Simulation summary

Calculations on C₇H₂₄NNaO₅S₂ (P1̄) with DFT-HSE06 yield a calculated band gap of 3.81 eV.